With r²SCAN+rVV10, we obtain for hexagonal RbLiSb₂O₆ [P6₃/mcm, hexagonal] a formation energy of -1.85 eV per atom.